Calculated properties

According to PBE, Ta$_3$W$_4$ (R3) (+3% [1$\bar{1}$00]/[11$\bar{2}$0] shear strain) has an avg. NN distance r$_{NN}$ of 2.739 angstrom, a d$_{min}$(Ta–first shell) of 2.726 angstrom and a longest Ta bond length in the first coordination shell of 3.301 angstrom.
At the r2SCAN level, Sn$_2$ZrTiO$_6$ (Fm$\bar{3}$m) (lattice parameters set to Pb$_2$ZrTiO$_6$ values) shows an avg. NN distance r$_{NN}$ of 2.154 angstrom and an average Sn-site bond length (12 nearest neighbors) of 2.862 angstrom.
At the r2SCAN level, a two-dimensional crystal of HfVSe$_2$Te$_2$ shows an avg. NN distance r$_{NN}$ of 2.641 angstrom, a vertical distance between the top and bottom atoms of 3.367 angstrom, a unit-cell parameter a of 3.714 angstrom, a b-axis length of 6.431 angstrom and an average V-site bond length (6 nearest neighbors) of 2.671 angstrom.
According to PBEsol, HfMoSi (Pnma) (+6.75% [010]/[001] shear strain) has an avg. NN distance r$_{NN}$ of 2.520 angstrom, a d$_{min}$(Hf–first shell) of 2.670 angstrom and a longest Hf bond length in the first coordination shell of 3.149 angstrom.
According to PBEsol, L10 NiFe (P4/mmm) (uniaxially strained by +1.5% along [100], zero transverse strain) has an avg. NN distance r$_{NN}$ of 2.467 angstrom, a d$_{min}$(Ni–first shell) of 2.467 angstrom and a longest Ni bond length in the first coordination shell of 2.504 angstrom.
According to PBE+D3(BJ), TiSnS$_2$Se$_2$ (C2/m) (uniaxially strained by +3% along [010], zero transverse strain) has an avg. NN distance r$_{NN}$ of 2.540 angstrom, a d$_{min}$(S–first shell) of 2.475 angstrom and a longest S bond length in the first coordination shell of 2.624 angstrom.
According to PBE, TaCr$_4$CN$_4$ (P3m1) (lattice parameters set to TaNb$_4$CN$_4$ values) has an avg. NN distance r$_{NN}$ of 2.105 angstrom and an average Cr-site bond length (6 nearest neighbors) of 2.248 angstrom.
At the r2SCAN level, NaCl-type cadmium telluride (uniaxially strained by -2.25% along [110], zero transverse strain) shows an avg. NN distance r$_{NN}$ of 3.008 angstrom, a d$_{min}$(Cd–first shell) of 3.008 angstrom and a longest Cd bond length in the first coordination shell of 3.042 angstrom.
According to PBEsol, KLaSn$_2$O$_6$ (P4/mmm) (+2.25% [110]/[001] shear strain) has an avg. NN distance r$_{NN}$ of 2.179 angstrom, a d$_{min}$(Sn–first shell) of 2.007 angstrom and a longest Sn bond length in the first coordination shell of 2.072 angstrom.
According to PBEsol, AuCuSn$_2$ (P$\bar{3}$1m) (uniaxially strained by +2.4% along [1$\bar{1}$00], zero transverse strain) has an avg. NN distance r$_{NN}$ of 2.696 angstrom, a d$_{min}$(Sn–first shell) of 2.767 angstrom and a longest Sn bond length in the first coordination shell of 2.859 angstrom.
At the PBEsol level, Ba2TiVS6 (P-3m1) (+1.5% uniaxial strain along [11-20], other dimensions held) shows an avg. NN distance r$_{NN}$ of 2.564 angstrom, a d$_{min}$(Ba–first shell) of 3.336 angstrom and a longest Ba bond length in the first coordination shell of 3.442 angstrom.
According to PBEsol, BeCd$_2$PbSe$_4$ (Pmm2) (lattice parameters set to BeCd$_2$HgSe$_4$ values) has an avg. NN distance r$_{NN}$ of 2.417 angstrom and an average Pb-site bond length (4 nearest neighbors) of 2.842 angstrom.